Simulation summary

DFT (PBEsol) run on α-cristobalite SiO2(101) with 4.9 single silanols per nm², band of the antisymmetric N-C stretch of CH3 bonded to N (mixed with the rock of CH3 bonded to N; 2 modes per cell) at the reacting site after the step O-SiMe3* + SiH(NMe2)3 → O-SiH(NMe2)2* + SiMe3(NMe2) (earlier: SiMe3(NMe2) binds at O-H and loses NMe2 as HNMe2), 1.6 nm² cell (remark: such values missed their lab check in r2SCAN+rVV10; the product may have lower forms) finished: intensity-weighted average harmonic wavenumber = 1194 1/cm